compound	symmetry	theory	calculated density [g/cm^3]	E_compound − E_competing phases [meV per atom]	cohesive energy per atom [eV atom⁻¹]
Cu2Ge2O5	C2	r²SCAN	6.22	62	4.63